When CdSn (Pm-3m) is calculated with LDA+SOC, the theoretical energy band gap is 0.0 eV.